Simulation summary

Compound & Symmetry & Method & Enthalpy of formation [eV per atom] \\
\hline
Mn₂FeB₂ & Cmmm & DFT-r2SCAN & -0.31 \\
AlTa₃N₄ & Pm3̄m & DFT-r2SCAN & -0.86 \\
AgCd₂AlTe₄ & I4̄2m & r²SCAN+rVV10 & -0.46 \\
Cd₁₅IrO₈Te₈ & P1 & DFT-r2SCAN & -0.69 \\
Pd5PbP & P4/mmm & DFT-r2SCAN & -0.44 \\
Mg₆AuIn₃ & P2₁/m & DFT-r2SCAN & -0.22 \\
BiIn₂₆N₂₇ & F4̄3m & r²SCANh & -0.04 \\
Sr₂Ag₅Sn₃ & Ibam & DFT-r2SCAN & -0.32 \\